Calculations on a random distribution of Al on the Cu sublattice of Cu (No. 225) (defect-to-lattice-site ratio 5.8:100, frozen ions, orientationally averaged) with PBEsol + Kubo-Greenwood (remark: not checked against measurements) yield a ρ_0 of 4.8 uOhm cm and a specific residual resistivity of the defects ρ_0/c of 0.83 μΩ cm per % of sites.